First-principles data

Task: estimate the LDA result for Sb-doped tetragonal (P42/nmc) HfO₂ with Sb on 18.8% of cation sites and compensating vacancies on 4.69% of O sites (stress-free, one quasi-random Hf26Sb6O61 cell) (remark: the same calculation in r2SCAN+rVV10 missed its lab check; the tetragonal cell is distorted, and is tetragonal only on average).
Answer: mean static dielectric constant at fixed strain 29.5, lowest principal clamped static permittivity ε^S 24.1, intermediate principal low-frequency dielectric constant at constant strain, ionic plus electronic 31.4 and maximum principal value of the clamped static dielectric tensor (constant strain) 32.8

Task: estimate the scalar-relativistic r2SCAN result for an isolated pair of neutral Sn atoms (lowest electronic state found).
Answer: highest occupied molecular orbital energy at a separation of 2.4 Å -4.73 eV

Task: estimate the r²SCAN result for cleavage along a (111) plane doped with Cu at Ag sites in Ag (space group Fm3̄m) (3.42 Cu per nm² or 1 per 4 primitive cells of the plane, neutral cell, cut between atomic planes 2.37 Å apart) (remark: this method missed its lab check).
Answer: relaxed ΔW_sep per Cu atom (bulk-to-surface E_seg, negative if embrittling) 0.15 eV and relative change in relaxed cleavage energy compared with the pristine crystal 4.4 %

Q: What does LAK ΔSCF on r2SCAN geometries give for an O atom (of a hydroxyl; neighbours Zn at 2.07 Å (which has 4 O), In at 2.22 Å (5 O), In at 2.32 Å (6 O); H at 0.969 Å; 0.97 Å from the defect) at interstitial H (charge -1; as a hydroxyl; nearest metals Zn at 2.4 Å, Zn at 2.5 Å, In at 2.8 Å, In at 2.9 Å and In at 2.9 Å) in amorphous oxide with a metal composition of In:Ga:Zn = 2:2:1 (remark: a learned potential made the glass; metals trap two of the electrons, and in HSE06 such forms are almost never as stable as charge +1; includes a lasting rearrangement of the glass; without the cell's charged background, about 0.2 eV higher per unit of positive charge)?
A: The oxygen 1s core-level binding energy minus its mean value in the film without defects is 1.07 eV.

Q: What does transition-state theory on r2SCAN+rVV10 give for the reaction pyrrole → C4H4N* + H* (by C-H scission) on clean (110) facet of Mo (1.12 nm² cell, gas at 10 Pa) (remark: this method missed its lab check on sticking probabilities)?
A: The E_a(from adsorbed state, 250 °C) in the Arrhenius rate law is 0.74 eV, the log10 of the frequency factor for reaction of the adsorbed molecule in s⁻¹ at 250 °C is 13.6, the log10 k_fwd (k_fwd in s⁻¹, adsorbed reactant) at 250 °C is 6.5, the log10 of the reverse rate constant in s⁻¹ at 250 °C is 2.9 and the log10 of the reactive sticking coefficient at 250 °C is 0.0.

Q: What does HSE06 on r2SCAN geometries give for an In atom (bonded to 6 O at 2.11 to 2.32 Å) in amorphous oxide with a metal composition of In:Ga:Zn = 3:1:1 (defect-free, quenched sample 3) (remark: such values missed their lab check, which had only other elements; a learned potential made the glass)?
A: The ¹¹⁵In nuclear quadrupole coupling constant (C_Q) is 89 MHz.

Task: estimate the ωB97M-V//ωB97X-D3(BJ) result for gaseous VO (name: vanadium monoxide).
Answer: lowest-energy spin multiplicity 4

Q: What does r2SCAN+rVV10 give for AlMe3 adsorbed on α-cristobalite SiO2(101) with 4.9 Si-CH3 per nm² (coverage 0.61 per nm², intact)?
A: The d_min(Al_ads···H_surf), nonbonded is 2.36 Å.